clean (001) face of TiSi₂ in the C54 structure, surface Ti atom (bonded to 7 Si, and to N of the adsorbate; level with the adsorbate-free surface's top heavy atom) beside intact adsorbed N2O, coverage 0.64 per nm² by r²SCAN+rVV10 (remark: the thin slab distorts; the surface is metastable, as it has a lower form; at best metastable, as a reacted form is lower) → shortest Ti–Si bond 2.52 angstrom, longest Ti–Si bond length 2.85 angstrom, substrate–adsorbate bond distance d(Ti–N) 2.05 angstrom